DFT results

Compound; Symmetry; Case; Method; Remark; Result
the reaction Mo(CH2CHCHCH2)3* → Mo(CH2CHCHCH2)2* + CH2CHCHCH2* on Mo(110); -; -; harmonic transition-state theory on RPBE//rev-vdW-DF2; "the barrier may be far too high, as the path may not begin at the reactant's lowest pose; no saddle, as the path falls straight to the products"; "lg(k_fwd/s⁻¹) at 200 °C 2.4; lg(k_fwd/s⁻¹) at 300 °C 4.1; lg(k_fwd/s⁻¹) at 400 °C 5.3; log10 of the backward rate constant in site⁻¹ s⁻¹ at 300 °C and unit coverages -4.9; log10 of the reaction probability per gas-surface collision at 300 °C 0.0"
NiSi; Pnma; H_{i} diffusion, H surrounded by 1 Ni and 3 Si at the rate-determining saddle point for three-dimensional diffusion; r2SCAN; rough, from a coarse k-mesh; defect relaxation volume 3.3 Å3
ceria (CeO2); Fm-3m; point defect F_{O}, chemical potentials referenced to the elemental phases; HSE06; not checked against measurements; "defect formation energy at mid-gap -2.35 eV; preferred defect charge q with the electron chemical potential at mid-gap 1 e; formation energy E_f of the defect with charge +1 for a Fermi level at the top of the valence band -4.16 eV; formation energy E_f of the defect with charge 0 for a Fermi level at the top of the valence band -1.17 eV"
the reaction HCOOH* → HCOO* + H* on Ru(0001); -; -; RPBE//rev-vdW-DF2; -; "activation energy (Ea) relative to the adsorbed reactant state 0.39 eV; transition-state level on the energy profile, with the gas-phase reactant as zero 0.20 eV"
non-crystalline In–Ga–Zn oxide with [In]:[Ga]:[Zn] = 1:1:2; -; "Ga atom (bonded to 5 O; 3.82 Å from the defect) at interstitial H (charge -1; as H on metal; nearest metals Zn at 1.7 Å, Zn at 1.7 Å, Zn at 2.7 Å, In at 2.9 Å and Zn at 3.0 Å)"; HSE06 on r2SCAN geometries; "such values missed their lab check; a learned potential made the glass; usually not the lowest form at this charge"; nuclear quadrupole coupling constant C_Q of ⁷¹Ga 9.2 MHz
T-phase (P42/nmc) HfO2 (110) film with 6 layers of metal ions and vacuum on both sides; -; indexed in a 3.6 × 3.6 × 5.2 Å basis, double-sided HCl adsorption, 1 per side per 26 Å² cell; PBEsol on r2SCAN+rVV10 geometries; "not checked against measurements; the film left that phase as it relaxed, and what it became depends on the search; sensitive to the arrangement of H"; size of the vacuum-level shift from one face to the other 0.00 eV
a free-standing (101) film of 4 cation layers cut from polar orthorhombic (Pca21) ZrO2; -; polar axis c, 1×2 cell, with 1 × (O²⁻ added on the positive face and O²⁻ taken off on the negative face) per 74 Å² cell; HSE06 on r2SCAN+rVV10 geometries; "not checked against measurements; it may have no barrier to the lower form; only metastable; the k-mesh can miss a band edge"; "ionisation potential at the positive polar surface 6.82 eV; IP on the negative side of the polarization 6.87 eV; electron affinity of the positive polar surface 2.39 eV; electron affinity (EA) on the face with negative polarisation charge 2.45 eV; calculated band-gap energy (counting any surface states) 4.42 eV"
one P atom on free-standing monolayer h-BN with a single N vacancy; -; the relaxed defect's two sides differ, and one is called the upper, at the transition state for passing through; r2SCAN+rVV10; -; "highest harmonic vibrational frequency of the guest (sheet fixed) 708 1/cm; harmonic frequency of the adsorbate's 2nd highest mode (frozen substrate) 707 1/cm; harmonic wavenumber of the guest with the sheet held still (3rd highest mode, negative if imaginary) -163 cm-1"
AlEt3 adsorbed on bare Ir(111); -; intact molecule, surface coverage 0.98 nm^-2; rev-vdW-DF2; partly dissociated, with a bond stretched by over 18%; shortest Al-Ir bond length between adsorbate and surface 2.44 Å
I-covered Ag(111) at a coverage of 6.9 I atoms/nm², starting from the clean surface; -; surface unit cell of 0.86 nm²; r2SCAN+rVV10; a rebuilt layer, which a real surface needn't reach; "mean atoms-in-molecules (AIM) charge by Bader partitioning for added I with Ag coordination number 5 -0.29 e; mean I-Ag bond length for added I bonded to 5 Ag 3.047 Å"
gas-phase abstraction Al(CH3CH(CH3)O)(CH3)2 + OH → Al(CH3C(CH3)O)(CH3)2 + H2O; -; -; ωB97X-D3(BJ); -; "first reactant's reacting C–H bond length 1.11 Å; MBO of the reacting C–H bond in reactant 1 0.92; Hirshfeld stockholder charge of the first reactant's aluminum atom 0.61 e; partial charge on the reacting carbon atom of the first reactant (Hirshfeld) 0.03 e"
gas-phase reaction SeMe(SiH3) → SeMe + SiH3; -; -; CCSD(T)//PBE0-D3(BJ); -; bond dissociation enthalpy at 298 K 306.1 kJ mol⁻¹
wurtzite Al0.75Sc0.25N with 8.33% Si on the cation sublattice and 8.33% C on the anion sublattice; -; unstressed, disorder represented by a single Al32Sc12Si4C4N44 quasirandom cell; r2SCAN; the same calculation in r2SCAN+rVV10 missed its lab check; "ordinary component of the high-frequency dielectric tensor, E ⊥ c 5.02; out-of-plane optical dielectric constant (parallel to c) 5.26"
neighbouring pair of S vacancies in one S sublayer of free-standing monolayer 1T-SnS2; -; -; r2SCAN+rVV10; "the same atoms are lower as another defect; not checked against measurements"; pair binding energy for neutral defects (positive if bound) 0.58 eV
TiN; Fm-3m; freestanding 0.85 nm (100) film, 4 monolayers, 300 K, transport along [011], projected onto atomic spheres; r2SCAN; -; "layer-resolved ballistic conductance fraction (layer 1 from the top, mixed Ti–N plane) 24.5 %; layer-resolved ballistic conductance fraction (layer 2 from the top, mixed Ti–N plane) 25.5 %"
OSG (SiCOH) with one methyl group per three Si atoms (modeled as Si30C10O55H30); -; reaction Si-O + HF → Si-F + H-O of one molecule with one Si-O bond, attack on the Si of an SiO4 unit at one 1.63 Å bond chosen for a low saddle point, leaving O shared by 2 Si with a bridging angle of 127°; PBE0-D3(BJ) on r2SCAN+rVV10 geometries; "the same calculation in r2SCAN+rVV10 missed its lab check on reaction energies; the glass is a bond-switching model"; reaction energy ΔE referenced to the isolated molecule and the bare glass, negative if favorable -0.44 eV
Si(110), with one H on each top Si atom; -; "etch step (*Si)SiF3 + HF(g) → *SiH + SiF4(g) (HF breaking the last Si-Si back bond; once the site has reacted with 2 HF), 1.25 nm² cell"; HSE06-D3(BJ)//r2SCAN+rVV10; "its k-points omit Γ, so the gap may be too wide; may include the relief of strain in an etched pit"; "calculated thin-slab band gap including surface states after the reaction step and removal of any gaseous product 2.55 eV; E_HOMO − E_vac of the slab (after the step, any gaseous product desorbed) -5.59 eV; position of the slab's lowest empty electronic level after the step and loss of any gaseous product (vacuum level set to zero) -3.03 eV"
tetragonal (P42/nmc) ZrO2:Sr with Sr at a cation-site fraction of 3.12% and compensating V_O at an O-site fraction of 1.56%; -; epitaxially strained to the (001) plane of the polar phase at 0% biaxial strain, in its own lowest-energy orientation, single Zr31SrO63 SQS; r2SCAN+rVV10; not checked against measurements; mean optical dielectric constant 5.01
CH3NH2 adsorbed on the Co/Si-terminated CoSi(100) surface; -; -; detailed balance with unit sticking on RPBE//rev-vdW-DF2; the same calculation in rev-vdW-DF2 missed its lab check on binding energies; "log10 k_des(200 °C) in s⁻¹ 9.0; log10 k_des(300 °C) in s⁻¹ 10.3; log10 k_des(400 °C) in s⁻¹ 11.2"
single W adatom on α-cristobalite SiO2(101) with 4.9 F per nm²; -; unreacted adsorbed state; rev-vdW-DF2; "the same calculation in r2SCAN+rVV10 missed its lab check; rests on an intact structure that is metastable against reacting with the surface"; energy required to remove the adatom from the surface to vacuum as a free atom 0.22 eV
SiF4 adsorbed on bare Ni(111); -; coverage 1.20 per nm², intact; r2SCAN+rVV10; this method missed its lab check; binding energy to the surface (negative if bound) -0.32 eV
Al2Ba; Fd-3m; r2SCAN-relaxed structure; LAK; -; ρλ at constant λ 15.1 ×10⁻¹⁶ Ω m²
monoanion [Hf(H3SiO4)(OH)4(H2O)]⁻ in water solution; -; "octahedral, singlet, ligand bound by 1 O, protonated at O ×3; ligand, in any protonation state: silicate"; ωB97M-V/SMD//B3LYP-D4 with no outer waters; -; "Hf-O(ligand) bond order (Wiberg) 0.60; minimum Hf–OH Wiberg bond order 0.60; max. WBI(Hf–OH) 0.75; hafnium–water Wiberg bond order (WBO) 0.29"
YIrGe; Pnma; r2SCAN structure, axes b < a < c; HSE06 + Boltzmann transport with a constant mean free path; "the same calculation in r2SCAN missed its lab check; the mean Hall coefficient's sign depends on the scattering that is assumed"; "ordinary low-field Hall coefficient RH for B ∥ a at 295 K (negative for electrons) 7.53 ×10⁻¹⁰ m³/C; ordinary low-field Hall coefficient RH for B ∥ b at 295 K (negative for electrons) 0.683 ×10⁻¹⁰ m³/C; ordinary weak-field Hall coefficient at 295 K with the field along the c axis (negative for electron-like carriers) -13.1 ×10⁻¹⁰ m³/C; orientationally averaged weak-field ordinary Hall coefficient at 295 K -1.63 ×10⁻¹⁰ m³/C"
amorphous InZnO_x (In/Zn = 1/1); -; In atom (bonded to 6 O at 2.11 to 2.46 Å), defect-free, melt-quenched sample 3; HSE06 on r2SCAN geometries; "such values missed their lab check, which had only other elements; a learned potential made the glass"; ¹¹⁵In nuclear quadrupole coupling constant (C_Q) 233 MHz
HF on a free-standing WSe2 monolayer; -; intact molecule, surface coverage 0.66 nm^-2; RPA+rSE@PBEsol//r2SCAN+rVV10; "not checked against measurements; probably bound too strongly, as single excitations are large"; binding energy to the surface (negative if bound) -0.12 eV
amorphous Si3N4 functionalized with NH2 (4.3/nm²) and NH (4.3/nm²); -; etch step (*N)3Si(NH2) + H2O(g) → (*N)3Si(OH) + NH3(g) (H2O replacing NH2), initial d(Si-N) = 1.73, 1.73, 1.79, 1.79 Å at the reacting Si, 1.73 Å bond broken, cell area 1.16 nm²; r2SCAN+rVV10; "this method missed its lab check on barriers; its edge-sharing tetrahedra may be unusually reactive; one patch of a glass that a learned potential made; one site of one small amorphous model; the surface is metastable, as it has a lower form"; "forward barrier from the adsorbed state 1.38 eV; saddle-point energy relative to the separated-reactant asymptote 0.61 eV; ΔE‡_rev (adsorbed products → TS) 1.51 eV"
CH3N(CH)CCHN(CH2)CH2* ⟶ CH3N(C)CCHN(CH2)CH2* + H* at the Ni-terminated (100) facet of δ-phase Ni2Si (lattice constants b < a < c); -; -; rev-vdW-DF2; -; "d(C–H) at the transition state for the bond being cleaved 1.64 Å; TS imaginary mode frequency with a frozen slab (absolute value) 676 1/cm; net Bader charge of the adsorbate at the transition state -1.18 e; ZPE correction to Ea,fwd -0.15 eV"
melt-quenched amorphous InGaZnO4 (quench rate 270 K/ps); -; O atom (bonded to 1 In, 2 Ga and 1 Zn at 1.90 to 2.47 Å), defect-free, melt-quenched sample 1; HSE06 on r2SCAN geometries; "such values missed their lab check; a learned potential made the glass"; C_Q (e²qQ/h) of ¹⁷O 2.80 MHz
HfZrO4; Pc; Ti on Hf's site, polar orthorhombic phase, Hf and Zr in alternate (001) planes, charge +1, spin 1/2, about C1 symmetry, nucleus: Hf with 7 O at 2.02 to 2.52 Å, 4.66 Å from the atom with the most spin; DD-PBE0 on HSE06 geometries; "hardly checked against measurements for such a metal; a lower, rearranged state exists; the isotropic part lacks core polarization"; "isotropic component of the ¹⁷⁷Hf hyperfine tensor -2.55 MHz; ¹⁷⁷Hf dipolar HFC A_dip (A∥ = A_iso + 2A_dip) 1.06 MHz"
gas-phase reaction Rh(acac)3 + HF → RhF(acac)2 + Hacac; -; acac: acetylacetonato; ωB97M(2)//PBE0-D3(BJ); not checked against measurements; ΔH(298 K) of reaction 171.1 kJ mol⁻¹
Ga(acac)3 adsorbed on hydroxylated α-Al2O3(0001), with 15.3 bridging OH per nm²; -; intact molecule, surface coverage 0.73 nm^-2; r2SCAN+rVV10; not checked against measurements; binding energy to the surface (negative if bound) -1.06 eV